Calculated properties

fluorinated monoclinic ZrO2(001), with 7.5 bridging F per nm², surface Zr atom (bonded to 4 O and 2 F; 1.1 Å below the surface's top heavy atom; one of 4 alike) by HSE06 ΔSCF on r2SCAN+rVV10 geometries (remark: its lab check passed, but had no case like this; less sure for a transition metal in a compound) -> zirconium 3d5/2 core-electron binding energy shift (ΔCEBE) from the same level in the substrate 0.19 eV
clean Si(100)-p(2×2) surface with asymmetric dimers, Zr atom (bonded to 3 N and 5 C, and to Si of the surface) of intact adsorbed ZrCp(NMe2)3, areal coverage of 0.85 per square nanometer by r2SCAN ΔSCF on r2SCAN+rVV10 geometries (remark: not checked against measurements; partly dissociated, with a bond stretched by over 18%; less sure, as electrons probably drifted into a level that the hole pulls down; less sure for a transition metal in a compound) -> core-level Zr 3d5/2 binding-energy shift (relative to Zr bonded to 3 N and 5 C in gaseous ZrCp(NMe2)3) 0.86 eV, final-state (screening) part of the Zr 3d5/2 shift (relative to Zr bonded to 3 N and 5 C in gaseous ZrCp(NMe2)3) -2.18 eV
gaseous tetraethoxozirconium (Zr(OEt)4), Zr atom (bonded to 4 O), isolated, in vacuum by RPBE ΔSCF on r2SCAN+rVV10 geometries (remark: its lab check passed, but lacked some of these elements; less sure for a transition metal in a compound) -> XPS chemical shift of Zr 3d5/2 vs. Zr bonded to 4 Cl in ZrCl4(g) -2.55 eV
dried a-SiO2 with strained, exposed Si atoms and 1.4 free OH groups per nm², Zr atom (bonded to 4 Cl, and to O of the surface) of intact adsorbed ZrCl4, areal coverage of 0.69 per square nanometer by r2SCAN ΔSCF on r2SCAN+rVV10 geometries (remark: not checked against measurements; one small patch, and a learned potential made the glass; the surface is metastable, as it has a lower form; at best metastable, as a reacted form is lower; less sure for a transition metal in a compound) -> XPS chemical shift of Zr 3d5/2 vs. Zr bonded to 4 Cl in ZrCl4(g) -1.05 eV, ΔBE_initial(Zr 3d5/2) vs. Zr bonded to 4 Cl in ZrCl4(g) -0.33 eV, screening contribution to the Zr 3d5/2 binding energy shift with respect to Zr bound to 4 Cl atoms in gaseous ZrCl4 -0.72 eV
gaseous dichlorobis(cyclopentadienyl)zirconium (ZrCp2Cl2), Zr atom (bonded to 2 Cl and 10 C), isolated, in vacuum by r2SCAN ΔSCF on r2SCAN+rVV10 geometries (remark: its lab check passed, but lacked some of these elements; less sure for a transition metal in a compound) -> XPS chemical shift of Zr 3d5/2 vs. Zr bonded to 4 Cl in ZrCl4(g) -2.21 eV, ΔBE_initial(Zr 3d5/2) vs. Zr bonded to 4 Cl in ZrCl4(g) -1.55 eV, screening contribution to the Zr 3d5/2 binding energy shift with respect to Zr bound to 4 Cl atoms in gaseous ZrCl4 -0.66 eV
gaseous tetramethoxozirconium (Zr(OMe)4), Zr atom (bonded to 4 O), isolated molecule by r2SCAN ΔSCF on r2SCAN+rVV10 geometries (remark: its lab check passed, but lacked some of these elements; less sure for a transition metal in a compound) -> XPS chemical shift of Zr 3d5/2 vs. Zr bonded to 4 Cl in ZrCl4(g) -2.44 eV, ΔBE_initial(Zr 3d5/2) vs. Zr bonded to 4 Cl in ZrCl4(g) -2.76 eV, screening contribution to the Zr 3d5/2 binding energy shift with respect to Zr bound to 4 Cl atoms in gaseous ZrCl4 0.32 eV
gaseous tetrakis(ethylmethylamido)zirconium (Zr(NEtMe)4), Zr atom (bonded to 4 N), isolated, in vacuum by HSE06 ΔSCF on r2SCAN+rVV10 geometries (remark: its lab check passed, but lacked some of these elements; less sure for a transition metal in a compound) -> XPS chemical shift of Zr 3d5/2 vs. Zr bonded to 4 Cl in ZrCl4(g) -4.20 eV
Mo(110) surface with a 1/2 ML (2×1) oxygen overlayer in threefold sites, Zr atom (in C9H17N2Zr; bonded to 2 N and 5 C, and to 2 O of the surface) of reacted ZrCp(NMe2)3 (split into C9H17N2Zr (on Mo and O) and C2H6N (on Mo)), areal coverage of 0.89 per square nanometer by PBEsol ΔSCF on r2SCAN+rVV10 geometries (remark: not checked against measurements; other products may be lower; less sure for a transition metal in a compound) -> core-level Zr 3d5/2 binding-energy shift (relative to Zr bonded to 3 N and 5 C in gaseous ZrCp(NMe2)3, after adding the adsorbate-free surface's work function) 0.61 eV
bare Rh(111), Zr atom (bonded to 4 N, and to 3 Rh of the surface) of intact adsorbed Zr(NMe2)4, coverage 1.01 per nm² by PBEsol ΔSCF on r2SCAN+rVV10 geometries (remark: not checked against measurements; less sure for a transition metal in a compound) -> core-level Zr 3d5/2 binding-energy shift (relative to Zr bonded to 4 N in gaseous Zr(NMe2)4, after adding the adsorbate-free surface's work function) 0.11 eV
gaseous tetrakis(tert-butoxo)zirconium (Zr(OtBu)4), Zr atom (bonded to 4 O), isolated, in vacuum by r2SCAN ΔSCF on r2SCAN+rVV10 geometries (remark: its lab check passed, but lacked some of these elements; less sure for a transition metal in a compound) -> XPS chemical shift of Zr 3d5/2 vs. Zr bonded to 4 Cl in ZrCl4(g) -2.91 eV, ΔBE_initial(Zr 3d5/2) vs. Zr bonded to 4 Cl in ZrCl4(g) -2.92 eV, screening contribution to the Zr 3d5/2 binding energy shift with respect to Zr bound to 4 Cl atoms in gaseous ZrCl4 0.01 eV
pristine am-InGaZnO4 surface, Zr atom (in C9H17N2Zr; bonded to 2 N and 5 C, and to O of the surface) of reacted ZrCp(NMe2)3 (split into C9H17N2Zr (on O and Zn) and C2H6N (on Ga)), areal coverage of 0.86 per square nanometer by PBEsol ΔSCF on r2SCAN+rVV10 geometries (remark: not checked against measurements; one small patch, and a learned potential made the glass; other products may be lower; less sure, as electrons probably drifted into a level that the hole pulls down; less sure for a transition metal in a compound) -> core-level Zr 3d5/2 binding-energy shift (relative to Zr bonded to 3 N and 5 C in gaseous ZrCp(NMe2)3) 1.91 eV
amorphous Si3N4 (NH2: 4.3 nm⁻², NH: 4.3 nm⁻²), Zr atom (bonded to 4 Cl, and to 2 N of the surface) of intact adsorbed ZrCl4, areal coverage of 0.86 per square nanometer by HSE06 ΔSCF on r2SCAN+rVV10 geometries (remark: not checked against measurements; one small patch, and a learned potential made the glass; the surface is metastable, as it has a lower form; less sure, as electrons probably drifted into a level that the hole pulls down; less sure for a transition metal in a compound) -> XPS chemical shift of Zr 3d5/2 vs. Zr bonded to 4 Cl in ZrCl4(g) -3.07 eV